We ran r2SCAN+rVV10 on perovskite InCrO3 and found that its bulk elastic modulus is 220 GPa.
We ran DFT (r2SCAN) on Hf2TaC2 (space group C2/c) and found that its ρ_calc is 13.08 g/cm^3, its formation energy with respect to competing phases is 79 meV atom⁻¹, its atomisation energy per atom is 8.01 eV/atom and its density of states at the Fermi energy is 0.32 per eV per atom.
When LaCrO4 (space group P21/c) is calculated with r2SCAN+rVV10, the V/N is 13.5 Å³ per atom.
When VNi5Cu2 (space group I4/mmm, tetragonal) (face: (1 1 4)) is calculated with RPBE (remark: on (114)), the RPBE potential of zero charge U_PZC is -0.10 V and the electrochemical double layer capacitance per unit area at the RPBE level is 21.1 μF/cm².
We ran DFT (r2SCAN) on MoFeB (space group Pnma, orthorhombic) and found that its net magnetization is 0.00 Bohr magnetons per atom.
We ran DFT (r2SCAN) on Be8Al8VSi7N24 (space group P1, triclinic) (remark: the magnetic order is undecided) and found that its net magnetization is 0.02 Bohr magnetons per atom.
When InMo3Te3 (space group P63/m, hexagonal) is calculated with DFT (r2SCAN), the bulk elastic modulus is 37 GPa.
We ran DFT (PBEsol) on Zr5Sn3O (space group P63/mcm, hexagonal) and found that its G-modulus is 72 GPa and its Young's modulus E is 184 GPa.